Calculated properties

When unstrained Mg2SiO4 (forsterite, Pnma) is measured, the band gap is 7.8 eV. According to HSE06, wadsleyite (Mg2SiO4) (Imma) (+2.4% biaxial strain in the (001) plane) has a theoretical band gap of 6.37 eV.